[r2SCAN+rVV10] WTeSe [C2/m], (100) face: vacuum work function = 4.8 eV
[HSE06] Hg2ReO5 [P2_1/c]: calculated direct band gap = 3.56 eV
[r²SCAN] thallium hexafluoroantimonate [R-3]: ΔEf = -2.5 eV per atom
[r²SCAN] Cu2HgGeSeS3 [Cm]: V/N = 21 Å^3/atom